Computed values

tetragonal PtPdCaGe$_{2}$ in I$\bar{4}$m2 by hybrid DFT (HSE06) => density of states within about 0.4 eV of the Fermi level 0.402 states/eV per atom
16H polytype of CdI2 in P63mc, sheet, 3 layers by HSE06+D3 => cleavage energy 0.1 J/m2
orthorhombic AuRuNb in Cmcm, (100) surface, 9.2 Å slab by DFT-PBEsol => surface energy 2.3 J/m2
Ga4AlPSb4 in Imm2, neutral Sb vacancy (site 2 of 4), 30-atom cell by DFT (r2SCAN) => mean outward shift of the defect site's first shell of neighbours -0.155 Å, largest shift of a host atom 0.704 Å
tetragonal Cu$_{5}$AgCo in I4mm, neutral Cu vacancy (V$_{Cu}$) (site 5 of 5), 35-atom supercell, referenced to the pure elements by DFT-PBEsol => defect formation energy 1.3 eV
triclinic NbCuO$_{3}$ in P$\bar{1}$ by DFT-PBEsol (remark: without LO-TO splitting) => top optical phonon 701 cm-1
tetragonal BiBaS$_{2}$F in P4/nmm, (101) surface, 11.8 Å slab by DFT-PBEsol => surface energy 0.5 J/m2
rhombohedral PtY$_{2}$Te in R3m, (11$\bar{2}$0) surface, 6.2 Å slab by hybrid DFT (HSE06) (remark: doubtful: the gap is so narrow that the bands may be crossed or inverted) => calculated smallest direct gap 0.143 eV
Ba5CaMg4 in P4/mmm, Ag substituting for Mg (site 2 of 2), 1 in 16 by BEEF-vdW => density of states within about 0.4 eV of the Fermi level 1.111 states/eV per atom
Zr2NiCu in P21/m, (100) surface, 9.9 Å film by HSEsol+SOC => density of states within about 0.2 eV of the Fermi level 0.649 states/eV per atom
WCr2 in P63/mmc, (10-10) surface, 4.1 Å film by hybrid DFT (HSE06) => work function 4.8 eV
orthorhombic Ge$_{3}$Si$_{6}$C in Imm2, neutral Si vacancy (V$_{Si}$) (site 4 of 6), 50-atom simulation cell by DFT-PBEsol (remark: doubtful: the average over energy may be far from the value at the Fermi level itself, and can even change the other way) => density of states within about 0.4 eV of the Fermi level 0.119 states/eV per atom
cubic MoO$_{2}$ in Fm$\bar{3}$m, (311) surface, 8.9 Å slab by hybrid DFT (HSE06) => electron affinity 3.5 eV
triclinic Al$_{6}$Ga$_{9}$P$_{3}$As$_{10}$Te$_{2}$ in P1, pair in the far arrangement by hybrid DFT (HSE06) => calculated widest gap near the Fermi level 1.699 eV
tetragonal RuWV in P4/nmm, (100) surface, 7.6 Å slab by DFT-PBEsol => density of states within about 0.2 eV of the Fermi level 0.969 states/eV per atom
KCNSe in P21/c, (010) surface, 3.7 Å film by r²SCAN+D3(BJ)-ATM => surface energy 0.2 J/m2
tetragonal RhV$_{5}$Si$_{2}$ in P$\bar{4}$m2, Cu at the Rh position (Cu$_{Rh}$), substituted fraction x = 1/4 by DFT-PBEsol => density of states within about 0.4 eV of the Fermi level 0.739 states/eV per atom
hexagonal Cu$_{4}$ScLa in P6/mmm by PET-OMAD-S (machine-learned potential) (remark: doubtful: it relaxed to a cell whose proportions differ from the given one's by over 8%) => energy of formation -0.1 eV/atom
tetragonal TaHfScO$_{6}$ in P4$_{2}$nm, (100) surface, 9.6 Å slab by DFT (LDA) => calculated band gap 3.5 eV
hexagonal InAuHf in P$\bar{6}$m2, Ni at the Au position (Ni$_{Au}$), substituted fraction x = 1/12 by DFT-PBEsol => density of states within about 0.4 eV of the Fermi level 0.520 states/eV per atom
orthorhombic PtPu$_{2}$ in Pnma, (010) surface, 8.2 Å slab by DFT-PBEsol => net moment 3.9 μB/atom
monoclinic Al$_{2}$GaPSb$_{2}$ in Cm by r²SCAN-L => hole mass (harmonic mean over directions) 0.207 m_e
monoclinic InClBr$_{2}$ in C2, neutral antisite Cl on the Br sublattice (Cl$_{Br}$) (site 1 of 2), 32-atom simulation cell by r²SCAN+D3(BJ) => mean outward shift of the defect site's first shell of neighbours -0.011 Å, largest shift of a host atom 0.077 Å
tetragonal AlB$_{2}$As$_{3}$ in I$\bar{4}$m2 by DFT (r2SCAN) => lattice constant a 3.559 Å, lattice constant c 15.67 Å, density 4.575 g/cm³, mean distance to the nearest neighbour 2.169 Å, shortest distance between two atoms 2.125 Å
Rh$_{3}$Ta, thin (0001)-oriented layer, ≈11 Å thick, Rh → Co substitution at the outermost Rh sites by DFT-PBEsol => mean distance to the nearest neighbour 2.564 Å, height between the outermost atoms 8.546 Å, distance from a replaced site to the nearest atom of the rest of the film 2.518 Å
orthorhombic Al$_{6}$NiRhCo$_{4}$ in Imm2 by hybrid DFT (HSE06) (remark: doubtful) => volume 12 Å³/atom
hexagonal SnZrScC in P$\bar{6}$m2, N at the C position (N$_{C}$), substituted fraction x = 1/8 by DFT (LDA) (remark: doubtful: it includes the strain energy of another functional's geometry) => substitution energy -2.9 eV
tetragonal Ti$_{3}$Ge$_{2}$ in P4/mbm by DFT (r2SCAN) => density of states within about 0.4 eV of the Fermi level 0.755 states/eV per atom
monoclinic BiMnCa$_{2}$O$_{6}$ in C2/m, (010) surface, 11.1 Å slab by DFT (LDA) (remark: not the ground state) => calculated band gap 0.0 eV
orthorhombic CoFeMn$_{2}$ in Pmm2, Re at the Mn position (Re$_{Mn}$) (next to 2 Co, 4 Fe and 6 Mn), substituted fraction x = 1/16 by HISS => density of states within about 0.4 eV of the Fermi level 0.583 states/eV per atom
trigonal Y$_{3}$PTe$_{2}$ in P$\bar{3}$m1 by DFT (r2SCAN) => calculated band gap 0.0 eV
orthorhombic SnGa$_{3}$V$_{12}$ in Pmmm, neutral Ga vacancy (Vac$_{Ga}$) (site 1 of 2), 32-atom supercell, referenced to the pure elements by hybrid DFT (HSE06) (remark: doubtful: it includes the strain energy of another functional's geometry) => defect formation energy 3.9 eV